When Th7Fe3 intermetallic (#186) is calculated with r2SCAN meta-GGA, the logarithmic volume derivative of the magnetic moment is 9.39 and the K is 59.4 GPa. When iron platinum (#12) is calculated with r2SCAN meta-GGA, the absorption cross section per unit volume of a small sphere in water from 400 to 700 nm is 13 μm²/μm³ and the absorption cross section per unit volume of a small sphere in water from 700 to 1350 nm is 4.5 μm²/μm³.